{"formula": "tetragonal Y6ZnGeN8", "sg": "P-42m", "case": "neutral N monovacancy (V_N) (next to 1 Ge), 32-atom cell, from the pure elements", "xc": "r²SCAN", "defect formation energy [eV]": 2.57}